Calculated properties

Mn_Co at the Σ9 (221)[11̄0] STGB in fluorite-type CoSi₂, number of solute atoms per unit GB area = 2.36 nm⁻² by r2SCAN meta-GGA (remark: a lower, rearranged form isn't counted) => min. Mn-Si interatomic distance, d_min 2.32 Å, min. Mn-Co interatomic distance, d_min 2.66 Å, Bader charge of the Mn solute 0.05 e, GB expansion along the plane normal, referenced to the clean GB 0.03 Å